| Formula | System | Theory | Remark | Infrared intensity gained (per cell, as that of one line of the same height) [km/mol] |
|---|---|---|---|---|
| amorphous SiO2 with 4.1 OH per nm² | gain peak (mostly the O-H stretch of weakly hydrogen-bonded OH bonded to Si) in the infrared difference spectrum (after less before, reacting groups only, field normal to the surface, 20 cm-1 line width) of the step O-H* + SiH3(NiPr2) → O-SiH3* + HNiPr2, 1.5 nm² cell | r2SCAN+rVV10 | not checked against measurements; one small patch, and a learned potential made the glass; the product may have lower forms | 5.0 |